First-principles data

rev-vdW-DF2 gives CH2C(CH2)N* → CH2C(CH)N* + H* on Al/Cu-terminated η2-CuAl(001) (axes b < c < a) a C-H separation at the saddle point for the dissociating bond of 1.88 angstrom, an imaginary frequency of the transition state (magnitude, rigid slab) of 902 cm-1, a net adsorbate charge at the transition state from Bader analysis of -2.59 e and a ZPVE correction to the forward barrier height of -0.18 eV.

ωB97M-V/SMD//B3LYP-D4 gives the fourth transition state in the aqueous cleavage of the Si-O bond of SiF3-OZr(OH)3 (a cluster model of a silicate of Zr) by HF2⁻ (3 further explicit waters, etchant at 1 mol/L, associative path; at this point: Si-O breaks) a Si-O WBO (bond to leaving group) of 0.04, a charge of the central Si in Knizia's intrinsic atomic orbital scheme of 2.09 e and an IAO charge q(O) of the leaving atom of -0.89 e.

r2SCAN+rVV10//rev-vdW-DF2 gives the reaction Ni(CH2CHCH2)2* + H* → Ni(CH2CHCH2)* + CH3CHCH2* on Ni-terminated δ-Ni2Si(100) (axes b < a < c) precovered with 7.6 H per nm² (supercell area of 1.05 nm²) (remark: the same calculation in rev-vdW-DF2 missed its lab check on clean surfaces' barriers; the layer rearranges into a higher form than its reference, and a lower one may exist) an ETS − EIS, with the reactants adsorbed separately as the initial state of 0.55 eV.

LDA gives polar o-HfO2 co-doped with cation-site Gd (12.5%) and anion-site F (6.25%) (mechanically free, single Hf28Gd4O60F4 SQS, monodomain, long axis as 1, polarization as 3, sign of P taken from the fluorite reference) (remark: not checked against measurements) a piezoelectric charge constant d33 of -2.7 pm/V, a piezoelectric charge constant d31 of -0.4 pm/V, a piezoelectric charge constant d32 of -1.6 pm/V, a piezoelectric charge constant d15 of -0.7 pm/V, a piezoelectric charge constant d24 of 8.5 pm/V and a substrate-clamped piezoelectric response d33,f along c of -3.44 pm/V.